Computed values

free-standing (100) slab of tetragonal (P42/nmc) ZrO2 with 8 cation layers, reference cell for hkl: 3.6 × 3.6 × 5.2 Å, adsorbate loading per face: 1 HCl per 37 Å² by r2SCAN+rVV10 (remark: not checked against measurements; rough, as the bare film leaves this phase) → ΔE_ads per HCl vs. the bare slab (exothermic if negative) -2.026 eV